Simulation summary

Within r²SCAN+rVV10 with HSE06 band edges, F-43m GaSb(110) on Fd-3m La2Hf2O7(110) is found to have an E_v(GaSb) - E_v(La₂Hf₂O₇) of 3.42 eV and an E_c(GaSb) - E_c(La₂Hf₂O₇) of -1.87 eV.